HSE06 run on Na2CuGaP2 [Pmmn] finished: theoretical least direct gap = 0.87 eV
HSE06 run on Ba2H3I [P-3m1] finished: theoretical least direct gap = 3.56 eV